The (010) surface of VCoSi in Pnma (7.0 Å film) was studied in DFT-PBE, where its surface energy σ equals 3.06 J/m².